Calculated properties

Compound	Symmetry	Case	Functional	Remark	Result
gas-phase reaction Hf(NHiPr)(NMe2)3 → HfH(NMe2)3 + HN=CMe2	-	-	ωB97M(2)//PBE0-D3(BJ)	not checked against measurements	reaction enthalpy at 298 K 176.3 kJ/mol
surface reaction SiH₂F₂_ads → SiHF₂_ads + H_ads on single-crystal Mo(111)	-	-	harmonic transition-state theory on RPBE//rev-vdW-DF2	it probably has a faster way to split	log10 of the forward rate constant in s⁻¹ (200 °C) 12.4; log10 of the forward rate constant in s⁻¹ (300 °C) 12.6; log10 of the forward rate constant in s⁻¹ (400 °C) 12.7; log10 of the backward rate constant in s⁻¹ (300 °C, per site at unit coverages) 3.8; log10 of the reaction probability per collision from the gas (300 °C) 0.0
otherwise H-covered Si(001)-2×1	-	reaction Ge2H6(g) → GeH3* + GeH3* (dissociative adsorption; GeH3 goes to the Si atom and GeH3 to the C atom) at the two atoms of one dimer (bare Si and bare C), 2.36 nm² cell	ωB97M-V//r2SCAN+rVV10	not checked against measurements; other bonds change too; the product isn't quite the equation's	reaction energy (from the separated reactants to the product) -1.21 eV
C adatom defect in free-standing monolayer WSe₂ (2H phase)	-	-	HSE06	the same atoms are lower as another defect; not checked against measurements	binding energy of the free neutral atom to the sheet (positive if bound) 1.52 eV
H-covered Si(001)-(2×1) whose reaction site has one P atom directly underneath	-	reaction BH3(g) + H* → BH2* + H2(g) (exchange with a surface group; the two bonds swap partners) at a surface Si atom, 2.36 nm² cell	RPBE//r2SCAN+rVV10	not checked against measurements; a state may be no true minimum	reaction energy (from the separated reactants to the adsorbed products, before desorption) -0.15 eV; desorption energy of the gaseous product -0.11 eV
formation of cyclo[CH(SiCl₂)CHCHCHCH]* and Cl* from cyclo[CH(SiCl₃)CHCHCHCH]* on the Si termination of MnP-type RhSi(011) (lattice constants b < a < c)	-	-	r2SCAN+rVV10//rev-vdW-DF2	not checked against measurements	reaction energy (each species adsorbed separately) -1.73 eV
Ge	Fd-3m	Ga on Ge's site at the coherent twin boundary on (111), charge -1, relative to its site in the bulk	HSE06 on r2SCAN geometries (VASP)	not checked against measurements	site energy (1.2 Å from the fault's middle, in hexagonal stacking) 0.010 eV; site energy (2.1 Å from the fault's middle, in cubic stacking) 0.016 eV; site energy (4.5 Å from the fault's middle, in cubic stacking) 0.001 eV
an isolated pair of neutral O and Sr atoms	-	lowest electronic state found, relative to the separate atoms	scalar-relativistic MP2	not checked against measurements	interaction energy (1 Å apart) 42.29 eV; interaction energy (1.1 Å apart) 23.99 eV; interaction energy (1.2 Å apart) 13.11 eV; interaction energy (1.3 Å apart) 6.365 eV; interaction energy (1.4 Å apart) 1.985 eV; interaction energy (1.5 Å apart) -0.909 eV
Cu4 cluster on Al(111)	-	lowest form found, unreacted with the surface	PBEsol	the same calculation in r2SCAN+rVV10 missed its lab check	binding energy per atom against isolated adatoms (positive if bound) 0.46 eV; energy to detach one atom as an isolated adatom 0.64 eV; energy per atom relative to the bulk metal 0.46 eV; binding energy per atom against free atoms (positive if bound) 3.61 eV; energy to split into adsorbed clusters of 2 and 2 atoms 0.93 eV
low-density a-InGaZnO₄ (ρ = 5.24 g/cm³)	-	O atom (bonded to 2 In and 1 Zn; 3.93 Å from the defect) at an O vacancy holding one H (charge +1; as H on metal; the missing O was bonded to 1 In, 2 Ga and 1 Zn; nearest metals Ga at 2.0 Å, Ga at 2.0 Å, Zn at 2.1 Å, In at 2.4 Å and Zn at 3.7 Å)	r²SCAN	not checked against measurements; a learned potential made the glass; the structure isn't a minimum in HSE06; without the cell's charged background, about 0.2 eV higher per unit of positive charge; with the core hole its sign may differ	initial-state O 1s binding-energy shift (relative to its element's mean in the defect-free film) -0.01 eV; initial-state O 1s binding-energy shift (relative to the same atom without the defect) 0.17 eV
intermediate IM2 in the Si-Ge bond-breaking reaction of OH⁻(aq) with the SiGe model cluster Si(GeH₃)₃-GeH₃	-	3 further explicit waters, etchant at 1 mol/L, associative path; at this point: with the bond broken and a new group on the center	ωB97M-V/SMD//B3LYP-D4	-	intrinsic atomic orbital charge on the central Si 0.59 e; intrinsic atomic orbital charge on the leaving Ge -0.38 e; Si-O Wiberg bond order (new bond) 0.73
initially bare (110)-oriented rutile SnO₂ after replacement of 2.3 × 10¹⁴ O atoms/cm² with 2 Cl per atom removed	-	reaction O(surface) + Cl2(g) → 2 Cl(surface) + 1/2 O2(g), 1.29 nm² cell	RPBE//r2SCAN+rVV10	not checked against measurements; sensitive to the slab's thickness	mean reaction energy (from zero up to this coverage) -0.76 eV
alpha-Al₂O₃	R3̄c, rhombohedral	Oᵢ, charge +2, spin 1, about C1 symmetry, nucleus: O with 4 Al at 1.88 to 2.02 Å, 3.48 Å from the atom with the most spin	HSE06	a lower, rearranged state exists; the ground state is unsure	isotropic ¹⁷O hyperfine coupling a -3.18 MHz; axial ¹⁷O hyperfine coupling b (A∥ = a + 2b) -2.22 MHz; quadrupole coupling eQVzz/h of ¹⁷O 2.36 MHz; field-gradient asymmetry η 0.56; net spin on the atom (in its Voronoi cell) 0.024 electrons; net s spin on the atom (in its PAW sphere) 0.001 electrons
amorphous ternary oxide containing gallium and zinc in a mole ratio of 5 to 1	-	O atom (neighbours Ga at 1.85 Å (which has 4 O), Zn at 1.88 Å (4 O), Zn at 1.91 Å (5 O); 5.19 Å from the defect) at an O vacancy holding one H (charge 0; as H on metal; the missing O was bonded to 3 Ga; nearest metals Ga at 1.8 Å, Ga at 1.9 Å, Ga at 2.3 Å, Ga at 2.9 Å and Ga at 3.3 Å)	HSE06 on r2SCAN geometries	a learned potential made the glass; this form is never the stable one in HSE06	net s spin on the atom (in its PAW sphere) 0.009 electrons; net p spin on the atom (in its PAW sphere) 0.072 electrons
gas-phase dissociative electron attachment e⁻ + CF3CH=CHF → CF3⁻ + CHF=CH	-	parent molecule: (E)-1,3,3,3-tetrafluoropropene	B2GP-PLYP-D3(BJ)//ωB97X-D3(BJ)	not checked against measurements	thermochemical threshold energy at 0 K 3.05 eV
Ru	-	Hᵢ, in the lowest form on its migration path	r²SCAN	the same calculation in PBEsol missed its lab check	lowest principal value of the elastic dipole (positive if it expands the crystal) 4.6 eV; middle principal value of the elastic dipole (positive if it expands the crystal) 4.6 eV; highest principal value of the elastic dipole (positive if it expands the crystal) 4.7 eV